{"compound": "NbPd4", "space_group": "I4/m", "system": "(100) surface, 12.5 Å film", "method": "GGA-PBEsol", "surface energy [J/m²]": 2.30}
{"compound": "tetragonal TaWN(1 0 0) surface", "space_group": "P4/nmm, #129", "system": "6.1 Å film", "method": "HSE12s", "remark": "doubtful: it includes the strain energy of another functional's geometry", "surface energy [J/m²]": 3.77}
{"compound": "tetragonal TaB2(1 0 0) surface", "space_group": "I41/amd, #141", "system": "9.5 Å film", "method": "HSE", "remark": "doubtful: it includes the strain energy of another functional's geometry", "surface energy [J/m²]": 2.61}
{"compound": "tetragonal Ag8Ge(1 0 0) surface", "space_group": "I4/mmm, #139", "system": "4.3 Å film", "method": "PET-OMat-S (machine-learned potential)", "surface energy [J/m²]": 0.87}